DFT results

SrMg₂BiSb in P3m1, CB electrons by r2SCAN + spin-orbit coupling (remark: The undoped crystal's own electrons and holes change the coefficient by 10 μV/K or more up to 10¹⁸ per cm³ at 900 K, and the second set's often at heavier doping and lower temperature too. Those values hang on the gap, and on giving electrons and holes the same relaxation time. r2SCAN usually makes a gap too narrow. HSE06 gives these bands a gap of 0.86 eV) → thermopower at 900 K for a doping level of 1e+18 cm⁻³ -437 μV K⁻¹, thermopower at 900 K for a doping level of 1e+19 cm⁻³ -458 μV K⁻¹, thermopower at 900 K for a doping level of 1e+20 cm⁻³ -268 μV K⁻¹, thermopower at 900 K for a doping level of 1e+21 cm⁻³ -97 μV K⁻¹
CdZnGe₂P₄ in I4̄, mobile holes (h⁺) by HSE06 + spin-orbit coupling → thermopower at 900 K for a doping level of 1e+18 cm⁻³ 687 μV K⁻¹, thermopower at 900 K for a doping level of 1e+19 cm⁻³ 490 μV K⁻¹, thermopower at 900 K for a doping level of 1e+20 cm⁻³ 296 μV K⁻¹, thermopower at 900 K for a doping level of 1e+21 cm⁻³ 129 μV K⁻¹
RhAs₂ in P2₁/c, CB electrons by r2SCAN + spin-orbit coupling (remark: The undoped crystal's own electrons and holes change the coefficient by 10 μV/K or more up to 10¹⁹ per cm³ at 600 K and up to 10²⁰ at 900 K, and the second set's often at heavier doping and lower temperature too. Those values, of which some even have their sign reversed, hang on the gap, and on giving electrons and holes the same relaxation time. r2SCAN usually makes a gap too narrow. HSE06 gives these bands a gap of 0.68 eV) → thermopower at 900 K for a doping level of 1e+18 cm⁻³ 62 μV K⁻¹, thermopower at 900 K for a doping level of 1e+19 cm⁻³ -28 μV K⁻¹, thermopower at 900 K for a doping level of 1e+20 cm⁻³ -326 μV K⁻¹, thermopower at 900 K for a doping level of 1e+21 cm⁻³ -194 μV K⁻¹
Zr(AsO₄)F in C2/m, CB electrons by r2SCAN + spin-orbit coupling → thermopower at 900 K for a doping level of 1e+18 cm⁻³ -824 μV K⁻¹, thermopower at 900 K for a doping level of 1e+19 cm⁻³ -626 μV K⁻¹, thermopower at 900 K for a doping level of 1e+20 cm⁻³ -428 μV K⁻¹, thermopower at 900 K for a doping level of 1e+21 cm⁻³ -234 μV K⁻¹
SrWN3 in P1, electrons by r2SCAN + spin-orbit coupling (remark: The undoped crystal's own electrons and holes change the coefficient by 10 μV/K or more up to 10¹⁸ per cm³ at 900 K, and the second set's often at heavier doping and lower temperature too. Those values hang on the gap, and on giving electrons and holes the same relaxation time. r2SCAN usually makes a gap too narrow. HSE06 gives these bands a gap of 1.92 eV) → thermopower at 900 K for a doping level of 1e+18 cm⁻³ -681 μV K⁻¹, thermopower at 900 K for a doping level of 1e+19 cm⁻³ -518 μV K⁻¹, thermopower at 900 K for a doping level of 1e+20 cm⁻³ -320 μV K⁻¹, thermopower at 900 K for a doping level of 1e+21 cm⁻³ -127 μV K⁻¹
rock-salt CaO in Fm-3m, electrons by r2SCAN + spin-orbit coupling → thermopower at 900 K for a doping level of 1e+18 cm⁻³ -674 μV K⁻¹, thermopower at 900 K for a doping level of 1e+19 cm⁻³ -476 μV K⁻¹, thermopower at 900 K for a doping level of 1e+20 cm⁻³ -281 μV K⁻¹, thermopower at 900 K for a doping level of 1e+21 cm⁻³ -111 μV K⁻¹
CuIn₅Se₄S₄ in P4̄2m, mobile holes (h⁺) by HSE06 + spin-orbit coupling → thermopower at 900 K for a doping level of 1e+18 cm⁻³ 787 μV K⁻¹, thermopower at 900 K for a doping level of 1e+19 cm⁻³ 608 μV K⁻¹, thermopower at 900 K for a doping level of 1e+20 cm⁻³ 410 μV K⁻¹, thermopower at 900 K for a doping level of 1e+21 cm⁻³ 214 μV K⁻¹
ordered Hg₀.₅Zn₀.₅Se in I4̄2d, CB electrons by HSE06 + spin-orbit coupling → thermopower at 900 K for a doping level of 1e+18 cm⁻³ -327 μV K⁻¹, thermopower at 900 K for a doping level of 1e+19 cm⁻³ -153 μV K⁻¹
RbNdTe₂ in R3̄m, mobile holes (h⁺) by r2SCAN + spin-orbit coupling → thermopower at 900 K for a doping level of 1e+18 cm⁻³ 576 μV K⁻¹, thermopower at 900 K for a doping level of 1e+19 cm⁻³ 382 μV K⁻¹, thermopower at 900 K for a doping level of 1e+20 cm⁻³ 200 μV K⁻¹, thermopower at 900 K for a doping level of 1e+21 cm⁻³ 81 μV K⁻¹
Ba₂OI₂ in Ibam, CB electrons by r2SCAN + spin-orbit coupling → thermopower at 900 K for a doping level of 1e+18 cm⁻³ -558 μV K⁻¹, thermopower at 900 K for a doping level of 1e+19 cm⁻³ -361 μV K⁻¹, thermopower at 900 K for a doping level of 1e+20 cm⁻³ -176 μV K⁻¹
ordered Ge₀.₁₂₅Si₀.₈₇₅ in P4̄3m, CB electrons by HSE06 + spin-orbit coupling → thermopower at 900 K for a doping level of 1e+18 cm⁻³ -548 μV K⁻¹, thermopower at 900 K for a doping level of 1e+19 cm⁻³ -423 μV K⁻¹, thermopower at 900 K for a doping level of 1e+20 cm⁻³ -245 μV K⁻¹, thermopower at 900 K for a doping level of 1e+21 cm⁻³ -120 μV K⁻¹
Sr2CdUO6 in P21/c, electrons by r2SCAN + spin-orbit coupling (remark: The undoped crystal's own electrons and holes change the coefficient by 10 μV/K or more up to 10¹⁸ per cm³ at 900 K, and the second set's often at heavier doping and lower temperature too. Those values hang on the gap, and on giving electrons and holes the same relaxation time. r2SCAN usually makes a gap too narrow. HSE06 gives these bands a gap of 3.47 eV; The electrons are so heavy that they may hop rather than move in bands, which the calculation assumes) → thermopower at 900 K for a doping level of 1e+18 cm⁻³ -590 μV K⁻¹, thermopower at 900 K for a doping level of 1e+19 cm⁻³ -616 μV K⁻¹, thermopower at 900 K for a doping level of 1e+20 cm⁻³ -418 μV K⁻¹, thermopower at 900 K for a doping level of 1e+21 cm⁻³ -213 μV K⁻¹
chalcostibite CuSbS₂, mobile holes (h⁺) by r2SCAN + spin-orbit coupling (remark: The undoped crystal's own electrons and holes change the coefficient by 10 μV/K or more up to 10¹⁹ per cm³ at 900 K, and the second set's often at heavier doping and lower temperature too. Those values, of which some even have their sign reversed, hang on the gap, and on giving electrons and holes the same relaxation time. r2SCAN usually makes a gap too narrow. HSE06 gives these bands a gap of 1.60 eV) → thermopower at 900 K for a doping level of 1e+18 cm⁻³ -126 μV K⁻¹, thermopower at 900 K for a doping level of 1e+19 cm⁻³ 535 μV K⁻¹, thermopower at 900 K for a doping level of 1e+20 cm⁻³ 400 μV K⁻¹, thermopower at 900 K for a doping level of 1e+21 cm⁻³ 208 μV K⁻¹
ordered Mg₀.₇₅Zn₀.₂₅O in Pm3̄m, CB electrons by r2SCAN + spin-orbit coupling → thermopower at 900 K for a doping level of 1e+18 cm⁻³ -484 μV K⁻¹, thermopower at 900 K for a doping level of 1e+19 cm⁻³ -289 μV K⁻¹, thermopower at 900 K for a doping level of 1e+20 cm⁻³ -118 μV K⁻¹
BaMg₂Hf₂O₇ in I4/mmm, CB electrons by r2SCAN + spin-orbit coupling → thermopower at 900 K for a doping level of 1e+18 cm⁻³ -681 μV K⁻¹, thermopower at 900 K for a doping level of 1e+19 cm⁻³ -483 μV K⁻¹, thermopower at 900 K for a doping level of 1e+20 cm⁻³ -289 μV K⁻¹, thermopower at 900 K for a doping level of 1e+21 cm⁻³ -131 μV K⁻¹
Au₂P₃ in C2/m, CB electrons by HSE06 + spin-orbit coupling → thermopower at 900 K for a doping level of 1e+18 cm⁻³ -15 μV K⁻¹, thermopower at 900 K for a doping level of 1e+19 cm⁻³ -31 μV K⁻¹, thermopower at 900 K for a doping level of 1e+20 cm⁻³ -74 μV K⁻¹